Calculated properties

formula & space group & method & result \\
\hline
CuAg5 & P4/mmm & r2SCAN & magnetic moment 0.00 μB per atom \\
CuMnVO4 & Cmcm & r²SCAN+U+rVV10 & density 4.82 g/cm³; energy above competing phases -2 meV/atom \\